DFT results

WCu4 (R-3m) | r2SCAN meta-GGA | mean density of states in a window of roughly ±0.2 eV centred on E_F: 0.413 states/eV per atom
monoclinic In3AlNAs3 (Cm, monoclinic) | DFT (PBEsol) (remark: without LO-TO splitting) | maximum zone-center phonon frequency (no LO-TO splitting): 599 cm-1
trigonal Lu2O2Te (P-3m1, trigonal), (10-10) in-plane biaxial strain of +0.5% | DD-RSH-CAM+SOC | calculated energy gap: 0.96 eV
rhombohedral KAlSbH (R3m, rhombohedral), (0001) in-plane biaxial strain of -1% | r2SCAN meta-GGA (remark: without LO-TO splitting) | maximum zone-center phonon frequency (no LO-TO splitting): 1605 cm-1
rhombohedral Sc2PbTiO6 (R3, rhombohedral) | DFT (PBEsol) | elastic constant C13: 101.9 GPa | elastic constant C33: 220.4 GPa | elastic constant C44: 53.70 GPa | VRH Poisson's ratio: 0.329 | longitudinal wave speed c_L in a polycrystal: 6.337 km/s | speed of sound (shear waves, polycrystal): 3.199 km/s
orthorhombic Sc2Mn2Ni3Rh (Fmmm, orthorhombic) | DFT (PBEsol) | formation energy referenced to the P4/mmm phases of ScMnRh2 and ScMnNi2: -2.407 meV per atom | VRH Poisson's ratio: 0.315 | longitudinal wave speed c_L in a polycrystal: 5.667 km/s | speed of sound (shear waves, polycrystal): 2.948 km/s | elastic Debye temperature θ_D: 410.9 K
triclinic B5P2AsBiSb (P1, triclinic) | PET-OMat-S (machine-learned potential) | ΔH_f: 0.15 eV atom⁻¹
cubic PtSb2 (Fm-3m, cubic) | r2SCAN meta-GGA | density: 10.14 g/cc | average nearest-neighbor distance: 2.857 angstrom | lattice parameter a: 6.598 angstrom | average nearest-neighbor distance at the 4-coordinate Sb site: 2.857 angstrom [expt.: PtSb2 (Pa-3): density = 10.964 g/cm³ (300 K)]